RaGe (Cmcm) by r2SCAN meta-GGA -> atomic volume 35.9 Å^3/atom
NaSn2As2 (R-3m) by DFT (PBE) -> net spin moment 0.00 μB per atom
RbScO2 (P-6m2) by HSE06 hybrid DFT -> net spin moment 0.00 μB per atom
I-Cu2WSe4 by optB86b-vdW -> atomic volume 23.6 Å^3/atom